Calculated properties

ordered ZnSn0.5Si0.5Sb0.5P1.5 (P1) by r²SCAN (remark: doubtful) → m_e* 0.34 m_0
ordered MgSe0.5Te0.5 (R3m), -3.6% biaxial strain in the (0001) plane, other dimensions held by GGA-PBEsol → calculated band gap 1.67 eV
Fe2Co3Ni (C2/m) by GGA-PBEsol (remark: without LO-TO splitting) → highest phonon wavenumber at q = 0 (without LO–TO splitting) 294 cm⁻¹
RbNaAsH (P3m1) by r²SCAN → atomic volume 26.6 Å³/atom
MgNa2SnSSe3 (Cm) by GGA-PBEsol → m_e* 0.24 m_0
ordered InSb0.25As0.75 (Pm-3m) by r²SCAN → electronic DOS in a window of about ±0.4 eV centered on the Fermi energy 0.492 states/eV per atom, highest Γ-point phonon frequency of the simulation cell 174.8 cm⁻¹, E_mix (ref. InAs and InSb, both Fm-3m) 37.68 meV/atom
GaAl2Ge (R3m) by HISS → electronic DOS in a window of about ±0.2 eV centered on the Fermi energy 0.211 states/eV per atom, mean carrier speed at the Fermi energy 12.51 10⁵ m/s
BeCd4Te5 (I-4) by HSE → m_e* 0.12 m_0
BiPTe (C2/m), at 1 GPa by rVV10 → electronic DOS in a window of about ±0.2 eV centered on the Fermi energy 0.513 states/eV per atom
Ca4YScSe6 (C2/m) by r²SCAN → atomic volume 24.4 Å³/atom
CaSnSe2 (P4/mmm) by optB88-vdW → atomic volume 27.4 Å³/atom
ordered Pd3In1.5Ga0.5Tl (Cmmm) by SevenNet-l3i5 (machine-learned potential) (remark: without LO-TO splitting) → highest phonon wavenumber at q = 0 (without LO–TO splitting) 191 cm⁻¹
Cu3WAs2 (P-4m2) by DFT-LDA → formation energy from the elements 0.09 eV atom⁻¹
wurtzite BeS (P63mc), at 8 GPa by PBEsol on HSE06 bands+SOC → μ_h (300 K, directional average) 244.4 cm²/Vs, μ_h,ab (300 K) 278.5 cm²/Vs, μ_h (∥ c, 300 K) 176.2 cm²/Vs
Ba2TiTaO6 (P4/mmm) by GGA-PBEsol → stiffness matrix element C33 351.7 GPa, stiffness matrix element C44 102.9 GPa, Poisson's ratio (Hill) 0.249, longitudinal sound velocity v_l (polycrystalline) 6.531 km/s, S-wave velocity of the polycrystalline material 3.775 km/s, θ_D from elastic constants 529.7 K
CaHf2Pt2 (I4/mmm) by r²SCAN → crystallographic density D_x 11.56 g/cm^3, average nearest-neighbor distance 2.821 Å, a-axis lattice constant 4.582 Å, lattice parameter c 10.77 Å, ⟨d_NN⟩ (Hf site, 4-fold coordination) 2.673 Å